DFT results

* gaseous TeS2, name: tellurium disulfide: CCSD(T)//ωB97X-D3(BJ) (remark: not checked against measurements; spin-contaminated) vertical ionization potential 9.35 eV, ionization energy (adiabatic, cation rearranged) 8.39 eV, EA (vertical) 2.46 eV
* gaseous Mo(CO)5(PH3), name: pentacarbonyl(phosphine)molybdenum: ωB97M-V//ωB97X-D3(BJ) molybdenum 4d content of the orbital vacated by vertical electron removal 67 %, oxygen 2p content of the orbital vacated by vertical electron removal 16 %, carbon 2p content of the orbital vacated by vertical electron removal 11 %, rms radius of the hole orbital for vertical ionization 1.9 Å